We ran DFT-r2SCAN on Ba2CaMgAl2F14 [C2/c] (at 600 K) and found that its κL along a in a single 100 nm grain is 0.93 W/m·K, its κL along b in a single 100 nm grain is 1.2 W/m·K and its intragrain lattice thermal conductivity along c for a grain size of 100 nm is 1.1 W/m·K.
When MgSrAsF [No. 129] (absolute temperature 300 K) is calculated with DFT-r2SCAN, the κL along a in a single 100 nm grain is 5.1 W/m·K, the κL along b in a single 100 nm grain is 5.1 W/m·K and the intragrain lattice thermal conductivity along c for a grain size of 100 nm is 1.4 W/m·K.
When ReNa₅O₆ [No. 12] (absolute temperature 300 K) is calculated with DFT-r2SCAN, the κL along a in a single 100 nm grain is 2.5 W/m·K, the κL along b in a single 100 nm grain is 2.1 W/m·K and the intragrain lattice thermal conductivity along c for a grain size of 100 nm is 2.3 W/m·K.
When AlMnYS₄ [No. 74] (absolute temperature 300 K) is calculated with DFT-r2SCAN, the κL along a in a single 100 nm grain is 2.1 W/m·K, the κL along b in a single 100 nm grain is 2.5 W/m·K and the intragrain lattice thermal conductivity along c for a grain size of 100 nm is 2.1 W/m·K.
We ran DFT-r2SCAN on Sm₄Si₂O₇S₃ [No. 141] (absolute temperature 600 K) and found that its κL along a in a single 100 nm grain is 1.0 W/m·K, its κL along b in a single 100 nm grain is 1.0 W/m·K and its intragrain lattice thermal conductivity along c for a grain size of 100 nm is 0.80 W/m·K.
We ran DFT-r2SCAN on ScLiS₂ [No. 166] (absolute temperature 300 K) and found that its κL along a in a single 100 nm grain is 5.7 W/m·K, its κL along b in a single 100 nm grain is 5.7 W/m·K and its intragrain lattice thermal conductivity along c for a grain size of 100 nm is 1.8 W/m·K.
When MnNiMg₁₄O₁₆ [No. 123] (absolute temperature 600 K) is calculated with r2SCAN+U, the κL along a in a single 100 nm grain is 7.6 W/m·K, the κL along b in a single 100 nm grain is 7.6 W/m·K and the intragrain lattice thermal conductivity along c for a grain size of 100 nm is 8.2 W/m·K.
We ran DFT-r2SCAN on WSrN₃ [No. 1] (absolute temperature 300 K) and found that its κL along a in a single 100 nm grain is 6.7 W/m·K, its κL along b in a single 100 nm grain is 3.5 W/m·K and its intragrain lattice thermal conductivity along c for a grain size of 100 nm is 3.3 W/m·K.
When CuBa₂TeO₆ [No. 2] (absolute temperature 300 K) is calculated with DFT-r2SCAN, the κL along a in a single 100 nm grain is 1.4 W/m·K, the κL along b in a single 100 nm grain is 1.2 W/m·K and the intragrain lattice thermal conductivity along c for a grain size of 100 nm is 1.3 W/m·K.
When ordered SrBr₁.₆Cl₀.₄ [No. 85] (absolute temperature 300 K) is calculated with r2SCAN+rVV10, the κL along a in a single 100 nm grain is 0.80 W/m·K, the κL along b in a single 100 nm grain is 0.80 W/m·K and the intragrain lattice thermal conductivity along c for a grain size of 100 nm is 0.65 W/m·K.
When NiKPS₄ [No. 136] (absolute temperature 300 K) is calculated with r2SCAN+rVV10, the κL along a in a single 100 nm grain is 1.6 W/m·K, the κL along b in a single 100 nm grain is 1.6 W/m·K and the intragrain lattice thermal conductivity along c for a grain size of 100 nm is 0.38 W/m·K.
We ran r2SCAN+rVV10 on Al2Se3 [Cc] (at 600 K) and found that its κL along a in a single 100 nm grain is 2.4 W/m·K, its κL along b in a single 100 nm grain is 2.0 W/m·K and its intragrain lattice thermal conductivity along c for a grain size of 100 nm is 2.6 W/m·K.
We ran DFT-r2SCAN on 2H-copper gallium oxide (absolute temperature 600 K) and found that its κL along a in a single 100 nm grain is 6.6 W/m·K, its κL along b in a single 100 nm grain is 6.6 W/m·K and its intragrain lattice thermal conductivity along c for a grain size of 100 nm is 11 W/m·K.
We ran DFT-r2SCAN on InZn₂PN₄ [No. 31] (absolute temperature 300 K) and found that its κL along a in a single 100 nm grain is 9.3 W/m·K, its κL along b in a single 100 nm grain is 6.5 W/m·K and its intragrain lattice thermal conductivity along c for a grain size of 100 nm is 9.1 W/m·K.
When Zn₂SrN₂ [No. 164] (absolute temperature 600 K) is calculated with DFT-r2SCAN, the κL along a in a single 100 nm grain is 3.2 W/m·K, the κL along b in a single 100 nm grain is 3.2 W/m·K and the intragrain lattice thermal conductivity along c for a grain size of 100 nm is 3.5 W/m·K.
We ran DFT-r2SCAN on barium gallate [No. 40] (absolute temperature 300 K) and found that its κL along a in a single 100 nm grain is 1.3 W/m·K, its κL along b in a single 100 nm grain is 1.1 W/m·K and its intragrain lattice thermal conductivity along c for a grain size of 100 nm is 0.97 W/m·K.
When Tb₂OSeF₂ [No. 176] (absolute temperature 600 K) is calculated with DFT-r2SCAN, the κL along a in a single 100 nm grain is 1.0 W/m·K, the κL along b in a single 100 nm grain is 1.0 W/m·K and the intragrain lattice thermal conductivity along c for a grain size of 100 nm is 2.7 W/m·K.
When MgCdGe2P4 [I-4] (at 600 K) is calculated with DFT-r2SCAN, the κL along a in a single 100 nm grain is 3.2 W/m·K, the κL along b in a single 100 nm grain is 3.2 W/m·K and the intragrain lattice thermal conductivity along c for a grain size of 100 nm is 2.8 W/m·K.
When vanadium dioxide [No. 61] (absolute temperature 600 K) is calculated with r2SCAN+U (remark: These force constants put the top of the spectrum at 813 cm⁻¹, where frozen waves give 856, so the fit is doubtful), the κL along a in a single 100 nm grain is 5.1 W/m·K, the κL along b in a single 100 nm grain is 4.6 W/m·K and the intragrain lattice thermal conductivity along c for a grain size of 100 nm is 5.5 W/m·K.
When FeAsSe [P21/c] (at 300 K) is calculated with DFT-r2SCAN, the κL along a in a single 100 nm grain is 14 W/m·K, the κL along b in a single 100 nm grain is 14 W/m·K and the intragrain lattice thermal conductivity along c for a grain size of 100 nm is 14 W/m·K.
When zinc diphosphide [No. 33] (absolute temperature 300 K) is calculated with DFT-r2SCAN, the κL along a in a single 100 nm grain is 5.7 W/m·K, the κL along b in a single 100 nm grain is 5.5 W/m·K and the intragrain lattice thermal conductivity along c for a grain size of 100 nm is 6.1 W/m·K.
When PtRb₂Se₂ [No. 71] (absolute temperature 600 K) is calculated with r2SCAN+rVV10, the κL along a in a single 100 nm grain is 2.0 W/m·K, the κL along b in a single 100 nm grain is 0.55 W/m·K and the intragrain lattice thermal conductivity along c for a grain size of 100 nm is 0.60 W/m·K.
We ran r2SCAN+U on MnRhTeO6 [P-31c] (at 300 K) (remark: metallic, and in good metals electrons carry most of the heat; the lattice part leaves out scattering by electrons, so may be too high) and found that its κL along a in a single 100 nm grain is 8.1 W/m·K, its κL along b in a single 100 nm grain is 8.1 W/m·K and its intragrain lattice thermal conductivity along c for a grain size of 100 nm is 3.6 W/m·K.
We ran r2SCAN+rVV10 on Ca₂SrBaSb₂O [No. 107] (absolute temperature 600 K) and found that its κL along a in a single 100 nm grain is 1.9 W/m·K, its κL along b in a single 100 nm grain is 1.9 W/m·K and its intragrain lattice thermal conductivity along c for a grain size of 100 nm is 0.59 W/m·K.
When Rh₃CuCa₂O₈ [No. 8] (absolute temperature 600 K) is calculated with DFT-r2SCAN, the κL along a in a single 100 nm grain is 3.6 W/m·K, the κL along b in a single 100 nm grain is 4.2 W/m·K and the intragrain lattice thermal conductivity along c for a grain size of 100 nm is 2.9 W/m·K.
When marcasite-type nickel diselenide (absolute temperature 300 K) is calculated with DFT-r2SCAN, the κL along a in a single 100 nm grain is 6.8 W/m·K, the κL along b in a single 100 nm grain is 7.3 W/m·K and the intragrain lattice thermal conductivity along c for a grain size of 100 nm is 8.7 W/m·K.
When SbOF₃ [No. 19] (absolute temperature 600 K) is calculated with DFT-r2SCAN, the κL along a in a single 100 nm grain is 1.0 W/m·K, the κL along b in a single 100 nm grain is 0.95 W/m·K and the intragrain lattice thermal conductivity along c for a grain size of 100 nm is 1.1 W/m·K.
We ran DFT-r2SCAN on KNd2CuS4 [Cmcm] (at 600 K) and found that its κL along a in a single 100 nm grain is 1.2 W/m·K, its κL along b in a single 100 nm grain is 0.65 W/m·K and its intragrain lattice thermal conductivity along c for a grain size of 100 nm is 0.75 W/m·K.
We ran DFT-r2SCAN on PdPtF6 [R-3] (at 300 K) and found that its κL along a in a single 100 nm grain is 5.7 W/m·K, its κL along b in a single 100 nm grain is 5.7 W/m·K and its intragrain lattice thermal conductivity along c for a grain size of 100 nm is 8.0 W/m·K.
When GaYSr₂S₅ [No. 36] (absolute temperature 600 K) is calculated with DFT-r2SCAN, the κL along a in a single 100 nm grain is 1.9 W/m·K, the κL along b in a single 100 nm grain is 0.60 W/m·K and the intragrain lattice thermal conductivity along c for a grain size of 100 nm is 0.75 W/m·K.
When ordered Ba₀.₂₅Sr₀.₇₅S [No. 123] (absolute temperature 600 K) is calculated with r2SCAN+rVV10, the κL along a in a single 100 nm grain is 2.4 W/m·K, the κL along b in a single 100 nm grain is 2.4 W/m·K and the intragrain lattice thermal conductivity along c for a grain size of 100 nm is 1.6 W/m·K.
When barium uranate [No. 57] (absolute temperature 600 K) is calculated with DFT-r2SCAN, the κL along a in a single 100 nm grain is 1.1 W/m·K, the κL along b in a single 100 nm grain is 1.5 W/m·K and the intragrain lattice thermal conductivity along c for a grain size of 100 nm is 1.7 W/m·K.